Calculated properties

| Crystal | Case | Method | Remark | Result | observed |
|---|---|---|---|---|---|
| polar o-ZrO2 with 6.25% of the cations replaced by Si | ε = -1% (biaxial), (111) film, Zr30Si2O64 SQS supercell, uniform P reversal, spacer and polar layers trading places | HSE06 on r2SCAN+rVV10 geometries | - | calculated band gap Eg (at the transition state) 5.75 eV | - |
| polar orthorhombic (Pca21) HfO2 | stress-free, uniform polarization reversal through the tetragonal structure | HSE06 on r2SCAN+rVV10 geometries | - | calculated band gap Eg (at the transition state) 6.42 eV | - |
| a parallel bilayer of InSe in AbbA BccB stacking | at -2% biaxial strain, sites lettered from the bottom, anions in capitals | r2SCAN+rVV10 | not checked against measurements | calculated band gap Eg 1.89 eV | - |
| polar orthorhombic (Pca21) HfO2 with V on 6.25% of the cation sites and N on 3.12% of the anion sites | unstressed, a single quasi-random Hf30V2O62N2 supercell, uniform P reversal in which polar and spacer layers trade places | HSE06 on r2SCAN+rVV10 geometries | - | calculated band gap Eg (at the transition state) 3.97 eV | - |
| polar o-Hf0.5Zr0.5O2 with 6.25% of the cations replaced by Ge | ε = -1% (biaxial), (111) film, Hf15Zr15Ge2O64 SQS supercell, uniform P reversal, spacer and polar layers trading places | HSE06 on r2SCAN+rVV10 geometries | - | calculated band gap Eg (at the transition state) 5.80 eV | - |
| cassiterite (SnO2) | - | HSE06 on r2SCAN+rVV10 geometries | - | calculated band gap Eg 2.91 eV | band gap = 3.5 eV (approximate) |
| Al-doped tetragonal (P42/nmc) Hf0.5Zr0.5O2 with Al on 6.25% of cation sites and compensating vacancies on 1.56% of O sites | film constrained in plane to the (111) net of the polar phase, biaxially strained by +2%, own lowest-energy orientation, alloy modeled by one Hf15Zr15Al2O63 SQS | HSE06 on r2SCAN+rVV10 geometries | not checked against measurements; the tetragonal cell is distorted, and is tetragonal only on average | calculated band gap Eg (counting any defect levels) 5.68 eV | - |
| polar Pca2₁ phase of Hf0.5Zr0.5O2 with 12.5 cat.% Sc and compensating vacancies on 3.12% of O sites | (111) film, biaxial strain ε = -2%, one quasi-random cation arrangement in a Hf14Zr14Sc4O62 cell | HSE06 on r2SCAN+rVV10 geometries | not checked against measurements; the polar phase is strongly distorted | calculated band gap Eg (counting any defect levels) 5.32 eV | - |